With GGA-PBEsol, we obtain for a sheet of TiBr2 (at the lattice parameters of ZrBr2) (remark: doubtful: the gap is so narrow that the bands may be inverted) a hole mass (harmonic mean over directions) of 1.885 m_e.
Calculations on Cd2ZnS3 (I-4m2, tetragonal) with GGA-PBEsol yield a hole mass (harmonic mean over directions) of 0.302 m_e.
With r2SCAN meta-GGA, we obtain for 3R-CuInO2 a theoretical band gap of 0.7 eV.
With GFN1-xTB (tight binding), we obtain for tetragonal PtS (sheared by +1.8% between the [110] and [001] axes) (remark: doubtful: it relaxed to a cell whose proportions differ from the given one's by over 8%; without LO-TO splitting) a highest zone-center phonon of 370 cm⁻¹.
With GGA-PBEsol, we obtain for Na5AlSe2S2 (P21) a mean distance from the Al site to its 4 nearest neighbours of 2.357 Å.
Calculations on HfTa3C4 (C2/m, monoclinic) ((100) biaxial strain, ε = -1%) with PET-OMat-S (machine-learned potential) yield an energy relative to the unstrained cell of 3.776 meV/atom and a mean in-plane stress, positive in tension of -5.404 GPa.
Calculations on PbCd6S7 (R3m, rhombohedral) with DFT-LDA yield an electron effective mass of 0.18 electron masses.
Calculations on ordered Zr0.25Ti0.75Si (Pm, monoclinic) with revTPSS (remark: doubtful: it includes the strain energy of another functional's geometry) yield a formation energy of -0.9 eV per atom.
Calculations on TaHfMoC3 (P3m1, trigonal) with GGA-PBE yield a density of states within about 0.2 eV of the Fermi level of 0.411 states/eV per atom.
Calculations on SnPtSSe3 (Pm, monoclinic) with PBE+D3(BJ) yield a theoretical band gap of 0.0 eV.
With PET-OMAD-S+D3(BJ) (machine-learned potential), we obtain for Ga2AlAs3 (I-4m2, tetragonal) a volume of 22 Å³ per atom.
Calculations on Hf2MoN3 (P-3m1, trigonal) ((0001) biaxial strain, ε = +2.4%) with LAK yield a density of states within about 0.2 eV of the Fermi level of 0.481 states/eV per atom.
With PBE+D3(BJ), we obtain for Hf3Te4 (R-3m) (-0.75% biaxial strain in the (0001) plane) a density of states within about 0.2 eV of the Fermi level of 0.803 states/eV per atom and a mean in-plane stress, positive in tension of -0.659 GPa.
With PET-OMat-S (machine-learned potential), we obtain for ordered PbS0.25Se0.5Te0.25 (R3m, rhombohedral) (under biaxial strain of +1% in the (0001) plane, other dimensions fixed) an energy relative to the unstrained cell of 1.802 meV/atom and a mean in-plane stress, positive in tension of 0.933 GPa.
With GGA-PBEsol, we obtain for YInN2 (R-3m, rhombohedral) an electron effective mass of 0.18 electron masses.
With PET-OMat-S (machine-learned potential), we obtain for ordered W0.5Mo0.5N (P-3m1, trigonal) (sheared by +1.5% between the [1-100] and [0001] axes) an energy relative to the unstrained cell of 2.164 meV/atom and a shear stress of 4.337 GPa.